## the aqueous half-reaction [SbOF(OH)4]²⁻ + 2 H⁺ + 2 e⁻ ⇌ [SbF(OH)4]²⁻ + H2O
PBE0-D3(BJ)/SMD//B3LYP-D4 with no outer waters results
remark: the same calculation in ωB97M-V/SMD missed its lab check; the method's mean absolute error on like measurements is 0.38 V
standard reduction potential vs SHE: 0.37 V

## aqueous half-reaction [Ce(SO4)2(H2O)5] + H2O + e⁻ ⇌ [Ce(SO4)2(H2O)6]⁻, ligand, in any protonation state: sulfate
r²SCAN-D4/SMD//B3LYP-D4 with 12 explicit outer waters results
remark: the method's mean absolute error on like measurements is 0.30 V; Ce's f orbital was held fixed, which can move it by several kJ/mol
standard reduction potential vs SHE: 0.75 V